Calculated properties

YAG (Y3Al5O12), Bi atom occupying an Y lattice site (Bi_{Y})
functional: r2SCAN with HSE06 band edges
remark: such peaks were too low in GaN
luminescence band maximum for radiative capture of an electron by the defect with charge +1: 3.82 eV

non-crystalline SiOCN with 11 atom % H (represented by Si40O40N18C10H14), reaction Si-O + HCl → Si-Cl + H-O of one molecule with one Si-O bond, at one 1.66 Å bond picked as typical, with the attacked Si bonded to 2 O, 1 N and 1 C, and the leaving O to 2 Si at an angle of 120° to the bond, before the molecule comes
functional: r2SCAN+rVV10
remark: the glass is a bond-switching model
atoms-in-molecules (AIM) charge on the Si undergoing attack: 3.07 e
net Bader charge on the departing O: -1.63 e

clean, dimerized Si0.5Ge0.5(100) with p(2x2) dimer buckling, N atom (in C2H6N; bonded to 2 C, and to Si of the surface) of reacted Sn(NMe2)4 (split into C6H18N3Sn (on Ge and Si) and C2H6N (on Si)), adsorption density 0.82 nm⁻²
functional: r2SCAN ΔSCF on r2SCAN+rVV10 geometries
remark: its lab check passed, but had no case like this; one random arrangement of the alloy; other products may be lower
N 1s BE (vs. E_vac of the adsorbate-free surface, one-point calibration to experiment): 403.23 eV

interstitial F in a stack of amorphous HfO2 sandwiched between TiN(001) electrodes, site 9.1 Å from the electrode's outer plane (interface 2, in a-HfO2), 8.6×10¹³ /cm²
functional: DFT-HSE06
remark: one site in one model; the defect moves or rebonds away from this site; includes a wider rearrangement of the stack; only one void was searched; not checked against measurements
E_form (E_F = electrode Fermi level, μ referenced to molecular F2): -4.22 eV

corundum (Al2O3), complex formed by a C atom occupying an Al lattice site and a C atom occupying an Al lattice site (C_{Al}–C_{Al}), charge -2, Ci symmetry, local vibrational mode: the 2nd highest of 5, shared by the defect's C and C
functional: DFT-r2SCAN
remark: its lab check passed, but had no case like this
harmonic vibrational frequency: 1471 cm⁻¹
harmonic frequency with both ¹²C atoms of the defect replaced by ¹³C: 1439 cm⁻¹

HCOOH* dissociation to CHOH* + O* on I/Mo(110) with 5.3 I atoms/nm², periodic surface cell of 1.12 square nanometres
functional: RPBE//rev-vdW-DF2
remark: the reactant is unbound in this method, so this means little
activation energy (E_a) relative to the adsorbed reactant state: 0.04 eV

amorphous indium zinc oxide with an atomic In:Zn ratio of 1:3, In atom (bonded to 4 O; 3.70 Å from the defect) at an O vacancy (charge +2; the missing O was bonded to 4 Zn; nearest metals Zn at 1.9 Å, Zn at 2.1 Å, Zn at 2.4 Å, Zn at 2.9 Å and Zn at 2.9 Å)
functional: HSE06 on r2SCAN geometries
remark: such values missed their lab check, which had only other elements; a learned potential made the glass
¹¹⁵In C_Q: -253 MHz

slab of hexagonal wurtzite AlN(0001) in contact on both sides with the (0001) surface of short-circuited ruthenium electrodes, 8 cation planes thick, hcp Ru strained to fit the film, abrupt single-domain model, with 1/3 H added for each outermost cation at its top interface, at the bottom electrode
functional: r2SCAN+rVV10
remark: this method missed its lab check; sensitive to the k-mesh; includes any change in the interface's bonding
change in electron Schottky barrier height on polarization reversal (P away from minus toward the electrode): -0.21 eV
effective electrode screening length (λ_eff): -0.007 angstrom

rearranged, fluorinated (10-10) surface of wurtzite ZnO with fluorine on it, after adsorbing 1.5 molecules of HF per square nanometer, in-plane supercell area: 1.34 nm2
functional: RPBE//r2SCAN+rVV10
remark: a rebuilt layer, which a real surface needn't reach
vacuum level shift relative to the unmodified surface, referenced to the electrostatic potential deep in the slab: -0.23 eV

amorphous indium gallium oxide with an atomic In:Ga ratio of 1:1, O atom (bonded to 3 Ga; 3.81 Å from the defect) at an O vacancy holding two H (charge 0; as two H on metals; the missing O was bonded to 2 In and 2 Ga; nearest metals Ga at 2.2 Å, Ga at 2.2 Å, In at 2.3 Å, In at 2.8 Å and In at 3.4 Å)
functional: DFT-r2SCAN
remark: not checked against measurements; a learned potential made the glass; with the core hole its sign may differ
O 1s binding energy shift in the initial-state approximation, relative to the O mean in the pristine film: 0.22 eV
initial-state O 1s core-level binding energy shift relative to the same atom in the defect-free structure: 0.18 eV

gas-phase reaction Hf(CH3O)(MeCp)2(CH3) + cyclo[NHSiH2NHSiH2] → Hf(NHSiH2NHSiH2(cyclo[C(CH3)CHCHCHCH]))(CH3O)(MeCp)(CH3), second reactant: a molecular model of a silazane ring of two Si; surface modeled: silicon nitride
functional: r2SCAN-D4//ωB97X-D3(BJ)
remark: not checked against measurements; another of the model's groups binds in the highest saddle, which may lie too low; a structure keeps a stray imaginary mode; part of the path wasn't followed, so the barrier may be higher
Δ‡H at 298 K (singlet PES, referenced to separated reactants): 75.3 kJ/mol

zinc-blende GaAs (F-43m), C on As's site next to Ga on As's site, charge 0, spin 1/2, about Cs symmetry, nucleus: Ga with 3 Ga at 2.38 to 2.52 Å, part of the defect and with the most spin
functional: r2SCAN on HSE06 geometries
remark: probably depends on the cell's size
net unpaired spin inside the atomic Voronoi polyhedron: 0.220 electrons

Co diffusion along the Σ17 (410)[001] symmetric tilt grain boundary in fcc Cu
functional: DFT-r2SCAN
remark: this method missed its lab check
energy difference between substitutional Co and the most stable state of Co there: 0.00 eV
relative stability of the Co_Cu–V_Cu pair (energy above the most stable Co state there): 0.43 eV
excess energy of interstitial or interstitialcy Co over the most favorable Co state there: 0.40 eV

Sn on Si's site near the interface of SiO2 on Si0.75Ge0.25(001) strained to Si, a-SiO2 side, 1.1 Å from interface 1, site with 4 O nearest neighbors
functional: TASK
remark: one site in one model; a metastable level in HSE06; the same calculation in HSE06 missed its lab check
-1/-2 trap level above the Si0.75Ge0.25 valence band edge: 0.44 eV

CuAu-type InGaAs2, complex formed by a Si atom occupying an In lattice site and a Ga vacancy defect (Si_{In}–Vac_{Ga}), In and Ga in alternate (001) planes (the real alloy is mostly random), charge -2, atom: Si with 4 As at 2.36 to 2.44 Å, part of the defect
functional: DFT-r2SCAN
ground-state partial charge on silicon from Bader analysis: 1.06 e

W(110) surface under thermal ALD of W with W(CH3)6, O2 and H2 supplied in turn, doses: 10 Pa for 2 s then 100 Pa for 10 s then 100 Pa for 10 s, with 5 s purges
functional: a mean-field microkinetic model on optB88-vdW//rev-vdW-DF2 (worse than guessing on published processes)
remark: this model missed its lab check; the model has no sink for the precursor's carbon, so any that stays limits growth; no sign that the precursor is stable; saturation is unsure, as dense layers rebuild the surface
maximum ALD window temperature in a 50–400 °C scan: 400 °C

TaN (P-62m), I bound to the Ta vacancy, most stable Ta vacancy site, I with 3 N and 1 Ta neighbors
functional: DFT-r2SCAN
net Bader charge of iodine: 0.30 e
V_Bader(I): 20.3 Å3

Mn_Ru defect at the Σ9 (221)[1-10] symmetric tilt GB in CsCl-type RuAl, solute coverage of 3.75 nm⁻²
functional: r2SCAN + Landauer transport
remark: this method missed its lab check on pure metals' clean boundaries; what a magnetic solute adds depends strongly on the functional; may not be converged
added area-specific resistance vs. the undoped boundary: 0.502 fΩ m²
area-specific resistance: 1.35 fΩ m²
mean electron reflectance: 65.1 %
specific Landauer conductance (per unit area): 0.4813 ×10¹⁵ S/m²

wurtzite AlN with 16.7% Ca and 16.7% Zr on the cation sublattice, (0001) film, +2% biaxial strain, Al32Ca8Zr8N48 SQS cell, homogeneous polarization switching via the h-BN-like structure
functional: DFT (LDA)
remark: not checked against measurements
activation barrier for ferroelectric switching: 154.5 meV per formula unit
energy difference between the reversed and initial states at fixed dopant positions: -18.7 meV per formula unit
½ΔP on switching, c-axis component: 97.7 μC cm⁻²

single Bi atom adsorbed on clean WC(0001) with W as the outermost layer
functional: RPBE
remark: the same calculation in r2SCAN+rVV10 missed its lab check on metal adatoms
E_ad, free-atom reference (negative for exothermic adsorption): -3.481 eV

amorphous indium zinc oxide with an atomic In:Zn ratio of 2:1, O atom (bonded to 4 In; 3.49 Å from the defect) at an O vacancy (charge 0; the missing O was bonded to 3 In and 1 Zn; nearest metals In at 1.6 Å, Zn at 1.8 Å, In at 2.0 Å, In at 2.9 Å and In at 3.7 Å)
functional: DFT-r2SCAN
remark: such values missed their lab check; a learned potential made the glass; includes a lasting rearrangement of the glass
¹⁷O NMR quadrupolar coupling parameter C_Q: -3.65 MHz
EFG tensor asymmetry: 0.74

bcc Fe (Im-3m), Zn on Fe's site
functional: DFT-PBEsol
remark: the same calculation in RPBE missed its lab check
trace of the relaxation volume tensor: 1.4 Å3
dE_f/dε for biaxial strain in the (110) plane, tension positive: -24 meV/%
strain coefficient of the formation energy for uniaxial stress along [100], tension positive: -6 meV/%

oxidative addition Ir(CH2CHCH2)(CO)3(g) + H2(g) → IrH2(CH2CHCH2)(CO)3(g)
functional: ωB97M-V on a saddle from the learned potential OrbMol-v2
remark: not checked against measurements; DFT didn't confirm this saddle
ΔE_el(separated reactants → TS) for step 1 of 2 on the singlet potential energy surface: 58.8 kJ/mol
ΔE_el(separated reactants → TS) for step 2 of 2 on the singlet potential energy surface: 44.6 kJ/mol

2H-phase MoTe2 (P63/mmc) with 6.25% substitution of F for Te (dopant density 1.6×10²¹ cm⁻³), bulk, neutral dopants in a periodic supercell, pristine r2SCAN+rVV10 lattice constants, 3m site symmetry, SOC neglected
functional: HSE06 on r2SCAN+rVV10 geometries
remark: not checked against measurements; another form is close in energy, and other methods may prefer it
theoretical shift in bandgap energy from the undoped to the doped crystal (host-like band edges): 0.372 eV